marcasite FeS2 (Pnnm), (010) surface, 10.8 Å film
functional: DFT-HSE06
remark: doubtful
ionisation energy: 5.88 eV

Ga3As2Sb(010) (Imm2, No. 44), 12.6 Å thick layer
functional: DFT (LDA)
ionisation energy: 4.75 eV

Zr2N2ClBr (R3m), sheet, 1 layer
functional: DFT (LDA)
remark: doubtful
ionisation energy: 6.86 eV

AlSb(110) (F-43m, No. 216), 13.2 Å thick layer
functional: DFT-PBE
ionisation energy: 4.84 eV
expt.: ionisation energy 5.22 eV (single crystal, (110) face, 2e+17 carriers per cm³, 300 K, p-type, photoemission threshold)